When ZrW2C2 (Immm) is calculated with HSE06, the computed band-gap energy is 0.0 eV.
Experiment gives Ca2SiO4 (Pnma) a formation enthalpy of -554 kcal/mol (Ca-olivine). We ran mBEEF on gamma-dicalcium silicate (Pnma) (remark: doubtful: it includes the strain energy of another functional's geometry) and found that its ΔEf is -3.4 eV atom⁻¹.